Calculated properties

At the harmonic transition-state theory on RPBE//rev-vdW-DF2 level, the reaction SiF3CH3* → SiF2CH3* + F* on Si-terminated tetragonal WSi2(112) shows a common logarithm of the rate constant of the back reaction in s⁻¹ per site, at 300 °C and unit coverages of -6.0 and a log10 of the reactive sticking coefficient at 300 °C of -16.1.

According to r2SCAN+rVV10, the reaction O-H* + SiH3(NiPr2) → O-SiH2(NiPr2)* + H2 (first ligand exchange) on α-cristobalite SiO2(101) with a single-silanol surface concentration of 4.9 × 10¹⁴ cm⁻² (1.63 nm² cell) (remark: this method missed its lab check on barriers) has an activation energy from the adsorbed state of 1.56 eV, an energy of the activated complex with the isolated reactants taken as zero of 0.69 eV, an activation barrier for the reverse reaction, starting from the adsorbed products of 2.29 eV and an overall energy barrier including desorption (largest rise from any state to a subsequent one) of 1.56 eV.

At the r2SCAN+rVV10 level, the reaction Si-O + H2O → Si-OH + H-O of one molecule with one Si-O bond in a-Si2N2O (at one 1.61 Å bond picked as typical, with the attacked Si bonded to 3 O and 1 N, and the leaving O to 2 Si at an angle of 122° to the bond) (remark: barely checked against measurements; a learned potential made the glass; probably about 0.2 eV too low, to judge by coupled cluster on molecules; the attacked bond doesn't fully break) shows a reaction barrier measured from the free molecule and the empty glass of 2.32 eV and a reaction barrier measured from the molecule's most stable state beside the bond of 2.55 eV.

According to r2SCAN, an O atom (bonded to 1 In, 1 Ga and 1 Zn; 3.22 Å from the defect) at an O vacancy holding one H (charge -1; as H on metal; the missing O was bonded to 1 In and 2 Ga; nearest metals Ga at 1.6 Å, Ga at 1.8 Å, In at 2.3 Å, Zn at 3.2 Å and Zn at 3.2 Å) in InGaZnO4 (amorphous, low density, 4.75 g/cm³) (remark: such values missed their lab check; a learned potential made the glass; metals trap two of the electrons, and in HSE06 such forms are almost never as stable as charge +1) has a C_Q (e²qQ/h) of ¹⁷O of 4.94 MHz and a η (EFG) of 0.26.

At the r2SCAN+rVV10 level, Gd-doped monoclinic HfO2 (P21/c) with Gd on 6.25% of cation sites and charge-compensating vacancies on 1.56% of O sites (stress-free, one quasi-random Hf30Gd2O63 cell) (remark: not checked against measurements) shows an orientationally averaged ε∞ of 4.51.

According to r2SCAN+rVV10, one Mo atom on free-standing graphene with a six-atom hole (one ring) whose 6 rim atoms are replaced by O (at its deepest site) has a magnitude of z relative to the sheet midplane of 0.27 Å, a QTAIM charge of Mo of 1.62 e, a m_Hirshfeld(Mo) of 1.78 μB, a total spin moment of the cell of 2 μB, a closest Mo–O distance of 1.93 Å and a closest Mo–C distance of 2.01 Å.

At the HSE06 on r2SCAN geometries level, an O atom (bonded to 3 In; 3.46 Å from the defect) at interstitial H (charge +1; as a hydroxyl; nearest metals Zn at 2.3 Å, Zn at 2.4 Å, In at 2.7 Å, In at 2.8 Å and Ga at 2.9 Å) in a-In–Ga–Zn–O with cation ratio In:Ga:Zn = 4:2:3 (remark: such values missed their lab check; a learned potential made the glass; the structure isn't a minimum in HSE06; includes a lasting rearrangement of the glass) shows a C_Q (e²qQ/h) of ¹⁷O of 6.74 MHz.

According to ωB97M-V//ωB97X-D3(BJ), the gas-phase dissociative electron attachment e⁻ + HiPr-amd → CH3CHNHC(CH3)NCH(CH3)2⁻ + CH3 (parent molecule: N,N'-diisopropylacetamidine) (remark: not checked against measurements) has a thermochemical threshold Eth(0 K) of 3.27 eV.

At the r2SCAN+rVV10//rev-vdW-DF2 level, CH3CHCH2 adsorbed on the Hf/N termination of HfN(100) (remark: the same calculation in rev-vdW-DF2 missed its lab check on binding energies; the program warned about an electronic state) shows a harmonic free energy of adsorption at 10 Pa and 200 °C of -0.18 eV, a harmonic free energy of adsorption at 10 Pa and 300 °C of 0.09 eV and a harmonic free energy of adsorption at 10 Pa and 400 °C of 0.35 eV.

According to r2SCAN+rVV10, (Mg, O)-codoped GaN in the layered hexagonal structure (buckling fixed at zero, 8.33% cation and 8.33% anion substitution, respectively) (stress-free, one quasi-random Ga44Mg4N44O4 cell) has a cell volume divided by the number of cation sites of 22.19 Å³ and a c-to-a ratio of 1.398.

At the r2SCAN+rVV10 level, m-phase ZrO2 (P21/c) with a cerium content of 6.25% of all cations (clamped to the polar phase's (001) plane at +3% biaxial strain, in its own lowest orientation, one quasi-random Zr30Ce2O64 cell) shows a density of 5.795 g/cm³ and an effective frequency of the polar phonons of 333 cm-1.

According to r2SCAN+rVV10, one Nb atom on suspended single-layer 1H-MoS2 with two adjacent S2 double vacancies, each an empty column (at its deepest site) (remark: a lower state that displaces an atom of the sheet isn't counted) has a total spin moment of the cell of 1 μB.